Li2KInCl6 in R-3
functional: r2SCAN
enthalpy of formation: -1.86 eV atom⁻¹